First-principles data

[r2SCAN meta-GGA] amorphous In-Ga oxide (In:Ga = 2:1), In atom (bonded to 6 O; 2.61 Å from the defect) at interstitial H (charge -1; as a hydroxyl; nearest metals In at 2.6 Å, In at 2.6 Å, In at 2.6 Å, Ga at 2.8 Å and In at 2.9 Å) (remark: not checked against measurements; a learned potential made the glass; it may ionize in a larger cell; metals trap two of the electrons, and in HSE06 such forms are almost never as stable as charge +1; without the cell's charged background, about 0.2 eV higher per unit of positive charge; with the core hole its sign may differ): initial-state chemical shift of the In 1s binding energy from its mean in the defect-free film = -0.30 eV, initial-state indium 1s core-electron binding energy minus that of the same atom without the defect = -0.19 eV